Task: estimate the hybrid DFT (HSE06) result for a nanosheet of USbAsO$_{6}$ (+1% equibiaxial in-plane strain).
Answer: calculated band gap 3.8 eV